r2SCAN meta-GGA gives S replacing Co at the Σ3 (112)[11̄0] symmetrical tilt grain boundary in C1 CoSi₂ (Co-site substitution, d = 1.2 Å from the GB plane, GB area per solute 1.04 nm²) (remark: not checked against measurements) a segregation energy relative to a substitutional site in bulk CoSi₂ (negative = favorable segregation) of 0.02 eV.